Within r2SCAN+rVV10, Cr2Te6Ti (No. 12) is found to have an exfoliation energy of 21.1 meV/Å², an exfoliation energy of 86 meV/atom, an exfoliation energy from a better stacking of 23.7 meV/Å², a layer states at Fermi level of 0.30 per eV per atom and a layer work function of 5.42 eV.
Nb3Te8V (No. 166) was studied in r2SCAN+rVV10, where its exfoliation energy equals 22.2 meV/Å², its exfoliation energy equals 87 meV/atom, its exfoliation energy from a better stacking equals 22.9 meV/Å², its layer states at Fermi level equals 0.32 per eV per atom and its layer work function equals 4.85 eV.
Within r2SCAN+rVV10, Cl7SeZr3 (No. 156) is found to have an exfoliation energy of 12.2 meV/Å², an exfoliation energy of 50 meV/atom, an exfoliation energy from a better stacking of 12.5 meV/Å² and a layer step in vacuum level of 0.42 eV.
Ti2TeS3 (Pm) was studied in r2SCAN+rVV10, where its exfoliation energy equals 19.2 meV/Å², its exfoliation energy equals 67 meV/atom, its layer states at Fermi level equals 0.24 per eV per atom, its layer band overlap equals 0.25 eV and its layer step in vacuum level equals 0.29 eV.
F6GaGeIn (No. 156) was studied in r2SCAN+rVV10, where its exfoliation energy equals 12.7 meV/Å², its exfoliation energy equals 38 meV/atom, its exfoliation energy without relaxing the layer equals 18.4 meV/Å² and its layer step in vacuum level equals 1.20 eV.
Within r2SCAN+rVV10, In2TaNb2S6 (R32) is found to have an exfoliation energy of 26.7 meV/Å², an exfoliation energy of 71 meV/atom, a layer states at Fermi level of 0.24 per eV per atom, a layer work function of 4.23 eV and a layer thickness between outermost nuclei of 7.11 Å.
Within r2SCAN+rVV10, CoS (No. 12) is found to have an exfoliation energy of 23.0 meV/Å², an exfoliation energy of 65 meV/atom, a layer states at Fermi level of 0.43 per eV per atom, a layer work function of 4.94 eV and a layer thickness between outermost nuclei of 2.90 Å.
Br6Ca2Sn (No. 162) was studied in r2SCAN+rVV10, where its exfoliation energy equals 10.2 meV/Å², its exfoliation energy equals 54 meV/atom and its exfoliation energy from a better stacking equals 10.4 meV/Å².
MoOF (P3m1) was studied in r2SCAN+U+rVV10, where its exfoliation energy equals 27.3 meV/Å², its exfoliation energy equals 87 meV/atom, its exfoliation energy from a better stacking equals 30.4 meV/Å² and its layer step in vacuum level equals 1.04 eV.
C4CsF9O3S (No. 4) was studied in r2SCAN+rVV10, where its exfoliation energy equals 9.6 meV/Å², its exfoliation energy equals 8 meV/atom, its layer ionisation energy equals 7.44 eV, its layer electron affinity equals 1.12 eV and its layer thickness between outermost nuclei equals 16.30 Å.
Within r2SCAN+rVV10, C7H4AgBrO3 (No. 14) is found to have an exfoliation energy of 15.3 meV/Å², an exfoliation energy of 28 meV/atom, a layer ionisation energy of 5.75 eV, a layer electron affinity of 2.71 eV and a layer thickness between outermost nuclei of 6.59 Å.
Within r2SCAN+rVV10, BiSeTe (No. 12) is found to have an exfoliation energy of 35.4 meV/Å², an exfoliation energy of 195 meV/atom and a layer ionisation energy of 4.62 eV.
Within r2SCAN+rVV10, C10H6CdN12 (No. 141) is found to have an exfoliation energy of 19.4 meV/Å², an exfoliation energy of 28 meV/atom, a layer ionisation energy of 5.86 eV and a layer electron affinity of 2.06 eV.
Ba2MgRh (No. 160) was studied in r2SCAN+rVV10, where its exfoliation energy equals 29.4 meV/Å², its exfoliation energy equals 134 meV/atom, its layer states at Fermi level equals 0.67 per eV per atom, its layer work function equals 2.71 eV and its layer thickness between outermost nuclei equals 4.26 Å.
Within r2SCAN+rVV10, C4SSr5 (No. 8) is found to have an exfoliation energy of 60.5 meV/Å², an exfoliation energy of 151 meV/atom, a layer states at Fermi level of 0.49 per eV per atom, a layer step in vacuum level of 0.02 eV and a layer thickness between outermost nuclei of 8.55 Å.
KAg2MnBr8 (P-1) was studied in r2SCAN+U+rVV10, where its exfoliation energy equals 14.6 meV/Å², its exfoliation energy equals 72 meV/atom, its layer ionisation energy equals 6.74 eV and its layer electron affinity equals 6.63 eV.
CaNi3Sr (No. 156) was studied in r2SCAN+rVV10, where its exfoliation energy equals 57.0 meV/Å², its exfoliation energy equals 160 meV/atom, its layer states at Fermi level equals 0.67 per eV per atom, its layer step in vacuum level equals 0.01 eV and its layer net moment equals 1.02 μB per formula unit.
FeCH3PO3·H2O (No. 4) was studied in r2SCAN+rVV10, where its exfoliation energy equals 9.8 meV/Å², its exfoliation energy equals 11 meV/atom, its layer ionisation energy equals 3.02 eV and its layer electron affinity equals 1.64 eV.
Within r2SCAN+rVV10, BiPaS4 (P2/m) is found to have an exfoliation energy of 15.0 meV/Å², an exfoliation energy of 70 meV/atom and an exfoliation energy from a better stacking of 15.6 meV/Å².
MnS2 (No. 166) was studied in r2SCAN+rVV10, where its exfoliation energy equals 19.2 meV/Å², its exfoliation energy equals 63 meV/atom, its exfoliation energy from a better stacking equals 19.5 meV/Å² and its layer ionisation energy equals 5.99 eV.
Al2MgS4 (No. 166) was studied in r2SCAN+rVV10, where its exfoliation energy equals 15.1 meV/Å², its exfoliation energy equals 25 meV/atom, its layer ionisation energy equals 5.60 eV and its layer electron affinity equals 3.07 eV.
Within r2SCAN+rVV10, Cr3Te8Ti (No. 166) is found to have an exfoliation energy of 20.5 meV/Å², an exfoliation energy of 83 meV/atom, an exfoliation energy from a better stacking of 22.9 meV/Å², a layer states at Fermi level of 0.31 per eV per atom and a layer work function of 5.39 eV.
Within r2SCAN+rVV10, GeP (No. 166) is found to have an exfoliation energy of 18.2 meV/Å², an exfoliation energy of 52 meV/atom, a layer ionisation energy of 6.02 eV and a layer electron affinity of 4.44 eV.
Within r2SCAN+rVV10, PtGe2Te2S2 (C2/m) is found to have an exfoliation energy of 22.0 meV/Å², an exfoliation energy of 67 meV/atom and a layer ionisation energy of 6.08 eV.
Within r2SCAN+rVV10, Ca2LaIr (Amm2) is found to have an exfoliation energy of 60.4 meV/Å², an exfoliation energy of 248 meV/atom, a layer states at Fermi level of 0.62 per eV per atom, a layer step in vacuum level of 0.08 eV and a layer thickness between outermost nuclei of 5.23 Å.
Within r2SCAN+rVV10, GeAs2Se4 (R-3m) is found to have an exfoliation energy of 20.1 meV/Å², an exfoliation energy of 36 meV/atom, a layer ionisation energy of 5.30 eV and a layer electron affinity of 4.48 eV.
Within r2SCAN+rVV10, Br3Y (No. 148) is found to have an exfoliation energy of 10.3 meV/Å², an exfoliation energy of 56 meV/atom, a layer ionisation energy of 7.90 eV, a layer electron affinity of 3.33 eV and a layer thickness between outermost nuclei of 3.19 Å.
BiClTe (No. 186) was studied in r2SCAN+rVV10, where its exfoliation energy equals 16.1 meV/Å², its exfoliation energy equals 84 meV/atom, its layer step in vacuum level equals 0.96 eV and its layer thickness between outermost nuclei equals 3.37 Å.
HgSb2F12 (P-1) was studied in r2SCAN+rVV10, where its exfoliation energy equals 17.0 meV/Å², its exfoliation energy equals 29 meV/atom and its layer ionisation energy equals 11.05 eV.
Within r2SCAN+rVV10, Ta2PtTe6 (C2/m) is found to have an exfoliation energy of 22.7 meV/Å², an exfoliation energy of 92 meV/atom, a layer states at Fermi level of 0.20 per eV per atom, a layer band overlap of 0.63 eV and a layer work function of 4.75 eV.
AlHS (No. 58) was studied in r2SCAN+rVV10, where its exfoliation energy equals 14.7 meV/Å², its exfoliation energy equals 43 meV/atom, its layer ionisation energy equals 7.38 eV, its layer electron affinity equals 3.05 eV and its layer thickness between outermost nuclei equals 4.59 Å.
Ba2Cu2Ga (No. 166) was studied in r2SCAN+rVV10, where its exfoliation energy equals 43.7 meV/Å², its exfoliation energy equals 139 meV/atom, its exfoliation energy from a better stacking equals 45.6 meV/Å², its layer states at Fermi level equals 0.70 per eV per atom and its layer work function equals 2.79 eV.